Computed values

monoclinic TaNbTe5 (Pm), P = 6 GPa / PBE / volume 31.5 Å³/atom
rock-salt strontium telluride / LDA / mean electron effective mass 0.32 m_e
trigonal ordered In0.5Ga0.5N (P3m1), biaxially strained by -1% in the (0001) plane / GFN1-xTB (tight binding) (remark: without LO-TO splitting) / highest zone-center phonon frequency 471 cm-1
tetragonal Pb2HfTiO6 (P4mm), under biaxial strain of +2% in the (001) plane, other dimensions fixed / PBE / calculated smallest direct gap 2.786 eV